## C14H14Cl2CuN2O2 in P-1
r2SCAN+rVV10 results
avg. Bader charge (N): -1.30 e
avg. Bader charge (H): 0.10 e
avg. Bader charge (Cu): 1.11 e
avg. Bader charge (C): 0.27 e
avg. Bader charge (O): -1.19 e
avg. Bader charge (Cl): -0.67 e

## Er3Ga5O12 in Ia-3d
r2SCAN results
avg. Bader charge (Er): 2.24 e
avg. Bader charge (Ga): 1.95 e
avg. Bader charge (O): -1.37 e

## C12H12Na2O14Rb2 in P-1
r2SCAN+rVV10 results
avg. Bader charge (Rb): 0.90 e
avg. Bader charge (Na): 0.90 e
avg. Bader charge (H): 0.25 e
avg. Bader charge (C): 0.94 e
avg. Bader charge (O): -1.27 e

## Na5PS4F2 in Amm2
r2SCAN results
avg. Bader charge (Na): 0.88 e
avg. Bader charge (P): 1.58 e
avg. Bader charge (S): -1.04 e
avg. Bader charge (F): -0.91 e

## hashemite (BaCrO4)
r2SCAN results
avg. Bader charge (Ba): 1.71 e
avg. Bader charge (Cr): 2.17 e
avg. Bader charge (O): -0.97 e

## La2MnRh4As3 in P-4m2
r2SCAN results
avg. Bader charge (La): 1.57 e
avg. Bader charge (Mn): 0.67 e
avg. Bader charge (Rh): -0.64 e
avg. Bader charge (As): -0.42 e

## ordered Mg0.9375Zn0.0625O in P4/mmm
r2SCAN results
avg. Bader charge (Mg): 1.74 e
avg. Bader charge (Zn): 1.30 e
avg. Bader charge (O): -1.72 e

## Ta2MnCo3 in R-3m
r2SCAN results
avg. Bader charge (Ta): 0.98 e
avg. Bader charge (Mn): 0.03 e
avg. Bader charge (Co): -0.66 e

## Mg2HgS3 in Fdd2
r2SCAN results
avg. Bader charge (Mg): 1.68 e
avg. Bader charge (Hg): 0.59 e
avg. Bader charge (S): -1.31 e

## VCr5Mn6 in Cmmm
r2SCAN results
avg. Bader charge (V): 0.55 e
avg. Bader charge (Cr): 0.14 e
avg. Bader charge (Mn): -0.21 e

## PaPdSi in P3m1
r2SCAN results
avg. Bader charge (Pa): 1.73 e
avg. Bader charge (Pd): -1.24 e
avg. Bader charge (Si): -0.49 e

## Sr3LaAl8 in R3m
r2SCAN results
avg. Bader charge (Sr): 1.20 e
avg. Bader charge (La): 1.13 e
avg. Bader charge (Al): -0.59 e